Computed values

Calculations on Nb at the Σ9 (221)[1-10] symmetric tilt grain boundary in bcc Mo (one solute atom per 0.89 nm²) with RPBE (remark: the same calculation in r2SCAN missed its lab check) yield a solute segregation energy to the lowest-energy site from a substitutional site in bulk Mo (negative if bound) of -0.43 eV.